DFT results

a free-standing (100) film of 6 cation layers cut from polar orthorhombic (Pca21) Hf0.5Zr0.5O2 (polar axis c, Hf and Zr in alternate planes, 1×2 cell, bare, doped with 2 Nd for Hf and 1 O vacancy per 51 Å² cell, dopants in the outermost cation layer at the face with the lower vacuum level before doping) was studied in one-shot HSE06 on r²SCAN+rVV10 orbitals and geometries (remark: not checked against measurements; the doped film is only metastable), where its solution energy (taking up hexagonal Nd2O3 and giving off monoclinic HfO2) equals -0.191 eV per Nd.
a free-standing rutile (P42/mnm) TiO2(110) slab with 6 cation layers (2×1 cell, bare, 2 Nd on Ti sites and 1 O vacancy per 38 Å² cell, dopants in the outermost cation layer) was studied in r²SCAN on r²SCAN+rVV10 geometries (remark: not checked against measurements), where its solution energy (taking up hexagonal Nd2O3 and giving off rutile TiO2) equals 0.309 eV per Nd and its change on doping in the vacuum-level step (face near the dopants minus far face) equals 0.08 eV.